DFT results

DFT-HSE06 gives the (P_Si + Va_Si) complex in 4H-SiC (4H polytype, charge 0, spin 3/2, on the hexagonal site of Si and the quasi-cubic site of Si, about Cs symmetry, nucleus: C with 3 Si at 1.84 Å, 3.38 Å from the atom with the most spin, mean of 2 alike) a ¹³C hyperfine tensor eigenvalue with the smallest absolute value of 24.5 MHz, an intermediate-magnitude principal value of the ¹³C hyperfine tensor of 24.5 MHz, a largest-magnitude principal value of the ¹³C hyperfine tensor of 81.1 MHz and a core-polarization contribution to the ¹³C isotropic hyperfine coupling constant of -21.6 MHz.